Simulation summary

r2SCAN run on AgAlSe2 [P42/m] finished: modulus of rigidity (Hill average) = 5.44 GPa, Young's modulus (Voigt–Reuss–Hill average) = 13.95 GPa, elastic constant C11 = 17.14 GPa, elastic constant C12 = 3.08 GPa, elastic constant C13 = 4.55 GPa
PBEsol run on BaHIS [P63mc] finished: modulus of rigidity (Hill average) = 6.20 GPa, Young's modulus (Voigt–Reuss–Hill average) = 16.77 GPa, elastic constant C11 = 28.48 GPa, elastic constant C12 = 20.20 GPa, elastic constant C13 = 11.63 GPa
PET-MAD-S 1.6 (machine-learned potential) run on ordered Sr2Li2As0.5P0.5Bi [P-6m2] finished: modulus of rigidity (Hill average) = 29.06 GPa, Young's modulus (Voigt–Reuss–Hill average) = 68.72 GPa, Hill-averaged Poisson ratio = 0.182, longitudinal sound speed in the polycrystalline material = 3.965 km s⁻¹, polycrystalline shear wave velocity = 2.471 km s⁻¹, θD^el = 272.9 K
GFN1-xTB (tight binding) run on ScBi4Se7 [P-3m1] finished: modulus of rigidity (Hill average) = 13.75 GPa, Young's modulus (Voigt–Reuss–Hill average) = 33.43 GPa, elastic constant C11 = 63.60 GPa, elastic constant C12 = 21.86 GPa, elastic constant C13 = 7.63 GPa, elastic constant C33 = 16.78 GPa
PET-OMAD-S (machine-learned potential) run on Al3Pt5 [Pbam] finished: modulus of rigidity (Hill average) = 71.00 GPa, Young's modulus (Voigt–Reuss–Hill average) = 191.2 GPa, Hill-averaged Poisson ratio = 0.346, longitudinal sound speed in the polycrystalline material = 4.445 km s⁻¹, polycrystalline shear wave velocity = 2.156 km s⁻¹, θD^el = 296.8 K
PET-OMat-S (machine-learned potential) run on B2BaBe2CdF2O6 [P-3] finished: modulus of rigidity (Hill average) = 50.29 GPa, Young's modulus (Voigt–Reuss–Hill average) = 125.4 GPa, elastic constant C11 = 246.5 GPa, elastic constant C12 = 77.86 GPa, elastic constant C13 = 41.51 GPa, elastic constant C33 = 72.97 GPa
PET-OMat-S (machine-learned potential) run on ordered Cr3Sn0.5Si0.5 [P-3] finished: modulus of rigidity (Hill average) = 107.7 GPa, Young's modulus (Voigt–Reuss–Hill average) = 273.6 GPa, ω_max(Γ) of the simulation cell = 395.1 cm⁻¹, total energy with respect to the Pm-3-ordered phase = -18.90 meV atom⁻¹, Hill-averaged Poisson ratio = 0.271, longitudinal sound speed in the polycrystalline material = 6.733 km s⁻¹
r2SCAN+rVV10 run on ReOF4 [C2/c] finished: modulus of rigidity (Hill average) = 10.90 GPa, Young's modulus (Voigt–Reuss–Hill average) = 27.58 GPa, Hill-averaged Poisson ratio = 0.265
r2SCAN run on F6K2Re [P-3m1] finished: modulus of rigidity (Hill average) = 17.48 GPa, Young's modulus (Voigt–Reuss–Hill average) = 45.08 GPa, elastic constant C11 = 64.07 GPa, elastic constant C12 = 24.71 GPa, elastic constant C13 = 23.98 GPa, elastic constant C33 = 50.21 GPa
MACE-MPA-0 (machine-learned potential) run on BaCa2Cu2In2 [R-3m] (remark: doubtful: it relaxed to a cell whose proportions differ from the given one's by over 8%) finished: modulus of rigidity (Hill average) = 16.78 GPa, Young's modulus (Voigt–Reuss–Hill average) = 42.80 GPa, elastic constant C11 = 57.84 GPa, elastic constant C12 = 24.39 GPa, elastic constant C13 = 20.15 GPa, elastic constant C33 = 44.14 GPa
PET-MAD-S 1.6 (machine-learned potential) run on Ag12AuSn3 [Fmm2] finished: modulus of rigidity (Hill average) = 23.12 GPa, Young's modulus (Voigt–Reuss–Hill average) = 63.32 GPa, Hill-averaged Poisson ratio = 0.369, longitudinal sound speed in the polycrystalline material = 3.281 km s⁻¹, polycrystalline shear wave velocity = 1.493 km s⁻¹, θD^el = 189.5 K
PET-OMat-S (machine-learned potential) run on ScAgGa [P-62m] finished: modulus of rigidity (Hill average) = 39.68 GPa, Young's modulus (Voigt–Reuss–Hill average) = 102.7 GPa, elastic constant C11 = 142.3 GPa, elastic constant C12 = 55.18 GPa, elastic constant C13 = 66.90 GPa, elastic constant C33 = 93.98 GPa
PET-OMat-S (machine-learned potential) run on CoFe14Pb [Cmmm] finished: modulus of rigidity (Hill average) = 68.01 GPa, Young's modulus (Voigt–Reuss–Hill average) = 174.2 GPa, Hill-averaged Poisson ratio = 0.281, longitudinal sound speed in the polycrystalline material = 5.021 km s⁻¹, polycrystalline shear wave velocity = 2.773 km s⁻¹, θD^el = 398.5 K
PET-OMAD-S+D3(BJ) (machine-learned potential) run on ordered Cd0.375Zn0.625Te [R3m] finished: modulus of rigidity (Hill average) = 19.00 GPa, Young's modulus (Voigt–Reuss–Hill average) = 50.61 GPa, elastic constant C11 = 78.33 GPa, elastic constant C12 = 35.64 GPa, elastic constant C13 = 33.31 GPa, elastic constant C33 = 91.04 GPa
PET-OMat-S (machine-learned potential) run on In2N3Ti5 [R-3m] finished: modulus of rigidity (Hill average) = 90.09 GPa, Young's modulus (Voigt–Reuss–Hill average) = 223.9 GPa, elastic constant C11 = 261.4 GPa, elastic constant C12 = 69.36 GPa, elastic constant C13 = 100.0 GPa, elastic constant C33 = 244.5 GPa
HSE06 run on AlNb2Pt4Ti [R-3m] (remark: doubtful: the cell is unstable against strain in DFT) finished: modulus of rigidity (Hill average) = 38.68 GPa, Young's modulus (Voigt–Reuss–Hill average) = 109.2 GPa, elastic constant C11 = 334.1 GPa, elastic constant C12 = 205.3 GPa, elastic constant C13 = 122.2 GPa, elastic constant C33 = 301.6 GPa